Computed values

| formula | space group | system | theory | remark | result |
|---|---|---|---|---|---|
| 4H-silicon carbide | P6<sub>3</sub>mc, #186 | oxygen-vacancy pair (OC–VC), h and k C sites, moment 0 μB for q = 0 and 1 μB for q = -1, metastable structure for q = 0 | hybrid DFT (HSE06) | such barriers missed their lab check, and real ones can be far lower | classical e⁻ capture barrier (CCD curve crossing, q<sub>initial</sub> = 0) 0.02 eV; Marcus barrier for conduction-band electron capture by the 0 charge state 0.02 eV |
| N on O's site near the interface of amorphous HfO2 on amorphous SiO2 | - | 1.3 Å into the amorphous HfO2 from interface 1, at a site bonded to 3 Hf | DFT (r2SCAN) | one site in one model; shallow levels aren't counted; includes a wider rearrangement of the stack; a more oxidized form may be more stable | stable defect charge at E<sub>F</sub> − E<sub>V</sub> = 0, with E<sub>V</sub> that of a-HfO<sub>2</sub> 5 e; charge state of lowest formation energy at the conduction band minimum of amorphous HfO<sub>2</sub> -1 e |